## monoclinic HfO2 (space group P21/c), Sr on Hf's site next to Ta on Hf's site, charge 0, spin 1/2, about C1 symmetry, nucleus: Hf with 7 O at 2.03 to 2.23 Å, 3.09 Å from the atom with the most spin
r2SCAN on HSE06 geometries results
remark: the isotropic part lacks core polarization
isotropic hyperfine coupling constant of ¹⁷⁷Hf: -7.65 MHz
¹⁷⁷Hf dipolar HFC A_dip (A∥ = A_iso + 2A_dip): -0.36 MHz